{"compound": "ferroelectric orthorhombic HfO2", "system": "vacancy on the Hf sublattice, charge -3, spin 1/2, about C1 symmetry, nucleus: Hf with 7 O at 2.02 to 2.24 Å, 2.11 Å from the atom with the most spin", "method": "hybrid DFT (HSE06)", "remark": "this charge is never the stable one; the electron may be partly the host's own", "atomic spin population (Voronoi partitioning) [electrons]": -0.011, "atomic s spin population ρs (PAW sphere) [electrons]": -0.001, "integrated d spin density inside the atomic PAW sphere [electrons]": -0.012}
{"compound": "diamond cubic Si", "space_group": "Fd-3m", "system": "Se-vacancy complex (V_Si–Se_Si), charge +1, spin 1/2, about Cs symmetry, nucleus: Se with 3 Si at 2.43 to 2.44 Å, part of the defect, 3.9 Å from the atom with the most spin", "method": "r2SCAN on HSE06 geometries", "atomic spin population (Voronoi partitioning) [electrons]": 0.009}
{"compound": "4H-SiC", "system": "B on the C site, 4H polytype, charge 0, spin 1/2, on the quasi-cubic site of C, about C1 symmetry, nucleus: Si with 3 C at 1.87 to 1.91 Å and 1 B at 1.97 Å, 1.97 Å from the atom with the most spin", "method": "r2SCAN on HSE06 geometries", "atomic spin population (Voronoi partitioning) [electrons]": 0.059}
{"compound": "low quartz (SiO2)", "system": "Fe interstitial defect, charge +2, spin 2, about C1 symmetry, nucleus: Si with 4 O at 1.58 to 1.67 Å, 2.85 Å from the atom with the most spin, mean of 2 alike", "method": "PBEsol on HSE06 geometries", "atomic spin population (Voronoi partitioning) [electrons]": 0.002}
{"compound": "β-Si3N4", "system": "Ti interstitial defect, charge 0, spin 1, about Ci symmetry, nucleus: Ti with 6 N at 2.44 to 2.46 Å and 6 Si at 2.71 to 2.81 Å, part of the defect and with the most spin", "method": "PBEsol on HSE06 geometries", "remark": "this charge is never the stable one", "atomic spin population (Voronoi partitioning) [electrons]": 1.505}
{"compound": "orthorhombic Si2N2O", "space_group": "Cmc2_1", "system": "vacancy–O defect pair (V_Si–O_N), charge -2, spin 1/2, about C1 symmetry, nucleus: Si with 1 O at 1.63 Å and 3 N at 1.66 to 1.73 Å, 1.66 Å from the atom with the most spin", "method": "DD-PBE0 on HSE06 geometries", "atomic spin population (Voronoi partitioning) [electrons]": 0.008}
{"compound": "diamond (C)", "system": "substitutional Cl, charge -1, spin 1, about C2v symmetry, nucleus: C with 4 C at 1.53 to 1.54 Å, 3.72 Å from the atom with the most spin, mean of 4 alike", "method": "r2SCAN on HSE06 geometries", "atomic spin population (Voronoi partitioning) [electrons]": 0.011}
{"compound": "zinc-blende GaP", "space_group": "F-43m", "system": "interstitial H, charge 0, spin 1/2, about C3v symmetry, nucleus: Ga with 4 P at 2.37 to 2.63 Å, with the most spin", "method": "DD-PBE0 on HSE06 geometries", "remark": "this charge is never the stable one", "atomic spin population (Voronoi partitioning) [electrons]": 0.254}
{"compound": "hafnon (HfSiO4)", "system": "vacancy on the Si sublattice, charge +1, spin 3/2, about Cs symmetry, nucleus: Hf with 8 O at 2.11 to 2.22 Å, 4.63 Å from the atom with the most spin", "method": "DD-PBE0 on HSE06 geometries", "remark": "this charge is never the stable one; a lower, rearranged state exists; the state is in doubt; the ground state is unsure", "atomic spin population (Voronoi partitioning) [electrons]": -0.013}
{"compound": "monoclinic InGaZnO4", "space_group": "P2/m", "system": "S on the O site, Ga and Zn ordered in rows, charge +3, spin 1/2, on the O site with 3 In and 1 Zn at a mean 2.12 Å, about C1 symmetry, nucleus: Zn with 3 O at 1.85 to 1.99 Å and 1 S at 2.37 Å, 2.37 Å from the atom with the most spin", "method": "PBEsol on HSE06 geometries", "remark": "this charge is never the stable one", "atomic spin population (Voronoi partitioning) [electrons]": 0.042}
{"compound": "zincblende SiGe", "system": "Cu on the Si site, an ordered alloy, charge -2, spin 1/2, about Cs symmetry, nucleus: Si with 4 Ge at 2.41 Å, 5.88 Å from the atom with the most spin, mean of 2 alike", "method": "r2SCAN on HSE06 geometries", "atomic spin population (Voronoi partitioning) [electrons]": 0.038}
{"compound": "diamond-cubic Ge", "space_group": "Fd-3m", "system": "O–vacancy defect pair (O_i–V_Ge), at the measured lattice, charge -1, spin 1/2, about Cs symmetry, nucleus: Ge with 4 Ge at 2.45 to 2.49 Å, 7.51 Å from the atom with the most spin", "method": "hybrid DFT (HSE06)", "remark": "probably depends on the cell's size; sensitive to the k-mesh", "atomic spin population (Voronoi partitioning) [electrons]": 0.027, "atomic s spin population ρs (PAW sphere) [electrons]": 0.005, "Np↑ − Np↓ in the atom's PAW sphere [electrons]": 0.009, "integrated d spin density inside the atomic PAW sphere [electrons]": 0.001}